compound; case; method; remark; log10 of the forward rate constant in s⁻¹ (200 °C); log10 of the forward rate constant in s⁻¹ (300 °C); log10 of the forward rate constant in s⁻¹ (400 °C); log10 of the backward rate constant in s⁻¹ (300 °C, per site at unit coverages)
loss of the cyclo-CCHCHCHCH ligand from Mo(cyclo-CCHCHCHCH)(CO)₂(NO)* to the Mo(321) surface, leaving Mo(CO)₂(NO)*; -; harmonic transition-state theory on r²SCAN+rVV10//rev-vdW-DF2; "the same calculation in rev-vdW-DF2 missed its lab check on barriers; the path may rise further; the barrier may be far too high, as the path may not begin at the reactant's lowest pose; only an estimate, as no saddle converged"; -7.4; -3.5; -0.8; -9.0
the reaction Ru(CH3C(CH)CHC(CH2)CH3)(dmpd)* → Ru(dmpd)* + CH3C(CH)CHC(CH2)CH3* on Ru(0001); dmpd: 2,4-dimethylpentadienyl; harmonic transition-state theory on r²SCAN+rVV10//rev-vdW-DF2; the same calculation in rev-vdW-DF2 missed its lab check on barriers; 8.6; 9.5; 10.2; 4.2